First-principles data

monoclinic In<sub>5</sub>GaP<sub>4</sub>Sb<sub>2</sub> (Pm), Al<sub>In</sub> defect (site 1 of 5), substitution level 1/10; HSE06 (remark: doubtful: it includes the strain energy of another functional's geometry); substitution energy: -0.49 eV
cubic Mg<sub>2</sub>Sc<sub>6</sub>O(111) slab (Fm-3m), film thickness 20.8 Å; r2SCAN; ⟨d<sub>NN</sub>⟩: 2.439 angstrom; slab thickness d between the centres of the outermost atoms: 18.38 angstrom; shortest interatomic distance: 2.185 angstrom
BaInTaO5 (C2/c); MACE-MPA-0+D3(BJ) (machine-learned potential) (remark: without LO-TO splitting); highest-frequency Γ mode without LO–TO splitting: 833 cm^-1
CaRu2C2 (I4/mmm); PET-OMat-S (machine-learned potential); lowest zone-center optical phonon frequency (negative if imaginary): 57.67 cm^-1
rhombohedral GaSF (R3m), two-dimensional crystal, thickness of 2 layers; HSE06+D3(BJ); calculated E<sub>g</sub>: 1.23 eV
wurtzite GaN (P63mc), Cl substituting for N, 5.56% Cl; r2SCAN; a: 3.234 angstrom; lattice parameter c: 5.310 angstrom; average distance from the dopant site to its 4 nearest neighbors: 2.445 angstrom; change in average atomic volume: 5.716 %
rhombohedral Fe<sub>4</sub>Co<sub>3</sub>(0001) slab (R-3m), film thickness 17.0 Å; r2SCAN; largest on-site spin moment: 3.266 μ_B
orthorhombic NiPtAl (Pnma); r2SCAN; bulk modulus B<sub>0</sub>: 206 GPa
orthorhombic ordered Ge<sub>0.125</sub>Si<sub>0.875</sub> (Pmn2<sub>1</sub>), In<sub>Ge</sub> defect, substitution level 1/4; PBEsol; calculated gap between the highest occupied and lowest unoccupied levels: 0.000 eV
trigonal NiAgBi<sub>2</sub>(11-20) slab (P-3m1), film thickness 12.9 Å; r2SCAN; surface energy σ: 0.67 J m⁻²
rhombohedral InAl<sub>4</sub>AsSb<sub>4</sub> (R3m), Sn<sub>In</sub> defect, substitution level 1/4; PBEsol; calculated gap between the highest occupied and lowest unoccupied levels: 0.000 eV
BeCdZn2S4 (Cm); HSE06; E<sub>form</sub>: -0.90 eV per atom
BiSb<sub>3</sub>Te<sub>6</sub>, thin (010)-oriented layer, approximately 8 Å thick, indexed in the ordered unit cell, with S on the outermost Te sites; PBEsol; valence band maximum below the vacuum level: 4.93 eV
AgAs2Cs4Cu (C2/m, No. 12); SCAN (remark: doubtful: it includes the strain energy of another functional's geometry); ΔE<sub>mix</sub> vs. Cmcm Cs<sub>2</sub>AgAs and Cmcm Cs<sub>2</sub>CuAs: 1.907 meV/atom
rhombohedral Cs<sub>5</sub>CuBi<sub>2</sub>(10-10) slab (R-3m), film thickness 9.3 Å; PET-MAD-S 1.6 (machine-learned potential); surface energy σ: 0.28 J m⁻²
hexagonal Hf<sub>2</sub>PdAl<sub>3</sub> (P6<sub>3</sub>/mmc); rMS-RPBEl; DOS within ~0.4 eV of E<sub>F</sub>: 0.782 states/eV per atom
trigonal TaSnSSe<sub>3</sub> (P3m1), I<sub>S</sub> defect, substitution level 1/4; r2SCAN+D3(BJ); substitution energy: -0.09 eV
monoclinic SrGa<sub>4</sub>O<sub>7</sub> (C2/c), P<sub>O</sub> defect (site 1 of 4), substitution level 1/14; HSE06 (remark: doubtful: the k-mesh, or the interpolation on it, may be too coarse); calculated largest energy gap near the Fermi level: 0.868 eV; net μ<sub>spin</sub> per cell: 0.000 μ_B; largest on-site spin moment: 0.000 μ_B
trigonal GaAlAsSb (P3m1), Se<sub>Sb</sub> defect (next to 4 Ga), substitution level 1/9; HSE06; calculated gap between the highest occupied and lowest unoccupied levels: 0.000 eV
tetragonal MgV<sub>2</sub>Ir<sub>3</sub> (P4/mmm); HSE06; DOS within ~0.2 eV of E<sub>F</sub>: 0.633 states/eV per atom
AlSiO3 (P-31m); PBEsol; average electron effective mass: 1.06 mₑ
RhIr2Te6 (#12), substitutional Bi on the Ir site, 1/12 substitution; HSE06 (remark: doubtful: it includes the strain energy of another functional's geometry); substitution energy: 2.69 eV
orthorhombic Zr<sub>2</sub>Ti<sub>3</sub>Al<sub>3</sub> (F222); r2SCAN; E<sub>form</sub>: -0.32 eV per atom
monoclinic Cu<sub>2</sub>ZrS<sub>3</sub>(001) slab (C2/m), film thickness 12.8 Å; PBEsol; valence band maximum below the vacuum level: 4.65 eV
monoclinic PtNiSb<sub>4</sub>(110) slab (P2/m), film thickness 6.3 Å; r2SCAN; ⟨d<sub>NN</sub>⟩: 2.526 angstrom; slab thickness d between the centres of the outermost atoms: 4.200 angstrom; shortest interatomic distance: 2.509 angstrom
orthorhombic ordered Sn<sub>0.25</sub>Si<sub>0.25</sub>Ge<sub>0.5</sub> (Pmm2), Sn<sub>Si</sub><sup>0</sup> defect (site 3 of 3), 32-site supercell, all Δμ = 0 relative to the elemental phases; SCAN (remark: doubtful: it includes the strain energy of another functional's geometry); E<sub>form</sub>: -0.11 eV
Hf3S2SeTe3, neutral Se-on-Te antisite in a sheet, 36-atom cell; HSE12; calculated largest energy gap near the Fermi level: 0.855 eV; calculated gap between the highest occupied and lowest unoccupied levels: 0.855 eV
rhombohedral VCoSi (R-3m); r2SCAN; calculated largest energy gap near the Fermi level: 0.213 eV; calculated gap between the highest occupied and lowest unoccupied levels: 0.213 eV
W2Co2NiRh (C2); r2SCAN+rVV10; DOS within ~0.4 eV of E<sub>F</sub>: 1.007 states/eV per atom
Cd2SnGeAs4 (I-42m), (100) surface, 8.8 Å film; r2SCAN; surface energy σ: 0.68 J m⁻²
orthorhombic Sc<sub>2</sub>IrPtIn<sub>4</sub> (Amm2), V<sub>Sc</sub><sup>0</sup> defect (next to 2 Ir), 24-site supercell; PBEsol; DOS within ~0.4 eV of E<sub>F</sub>: 0.515 states/eV per atom
orthorhombic ordered InP<sub>0.5</sub>As<sub>0.5</sub> (Pmn2<sub>1</sub>); LDA (remark: doubtful: it includes the strain energy of another functional's geometry); E<sub>form</sub>: -0.21 eV per atom